Computed values

PtTa2 (No. 69) by r2SCAN → orbital-resolved DOS at E_F for Ta 5d (eV⁻¹ per Ta atom) 0.96, orbital-resolved DOS at E_F for Pt 5d (eV⁻¹ per Pt atom) 0.31
C2Nb3 (No. 167) by r2SCAN → orbital-resolved DOS at E_F for Nb 4d (eV⁻¹ per Nb atom) 0.76, orbital-resolved DOS at E_F for C 2p (eV⁻¹ per C atom) 0.18
AgIn3Sc2 (No. 25) by r2SCAN → orbital-resolved DOS at E_F for Sc 3d (eV⁻¹ per Sc atom) 1.09, orbital-resolved DOS at E_F for Ag 4d (eV⁻¹ per Ag atom) 0.053, orbital-resolved DOS at E_F for In 5s (eV⁻¹ per In atom) 0.024, orbital-resolved DOS at E_F for In 5p (eV⁻¹ per In atom) 0.25
NbRh5Ti6 (No. 71) by r2SCAN → orbital-resolved DOS at E_F for Ti 3d (eV⁻¹ per Ti atom) 0.66, orbital-resolved DOS at E_F for Nb 4d (eV⁻¹ per Nb atom) 0.31, orbital-resolved DOS at E_F for Rh 4d (eV⁻¹ per Rh atom) 0.41
Ga5GePt3 (No. 15) by r2SCAN → orbital-resolved DOS at E_F for Pt 5d (eV⁻¹ per Pt atom) 0.24, orbital-resolved DOS at E_F for Ga 4s (eV⁻¹ per Ga atom) 0.13, orbital-resolved DOS at E_F for Ga 4p (eV⁻¹ per Ga atom) 0.31, orbital-resolved DOS at E_F for Ge 4s (eV⁻¹ per Ge atom) 0.11, orbital-resolved DOS at E_F for Ge 4p (eV⁻¹ per Ge atom) 0.37
Ag2Ga5Al4 (C2/m) by r2SCAN → orbital-resolved DOS at E_F for Ag 4d (eV⁻¹ per Ag atom) 0.053, orbital-resolved DOS at E_F for Ga 4s (eV⁻¹ per Ga atom) 0.094, orbital-resolved DOS at E_F for Ga 4p (eV⁻¹ per Ga atom) 0.25, orbital-resolved DOS at E_F for Al 3p (eV⁻¹ per Al atom) 0.25
Au5Cu2Zn5 (No. 12) by r2SCAN → orbital-resolved DOS at E_F for Cu 3d (eV⁻¹ per Cu atom) 0.084, orbital-resolved DOS at E_F for Au 5d (eV⁻¹ per Au atom) 0.060, orbital-resolved DOS at E_F for Zn 3d (eV⁻¹ per Zn atom) 0.005
Ca8CuMg2 (No. 12) by r2SCAN → orbital-resolved DOS at E_F for Ca 3d (eV⁻¹ per Ca atom) 0.96, orbital-resolved DOS at E_F for Cu 3d (eV⁻¹ per Cu atom) 0.052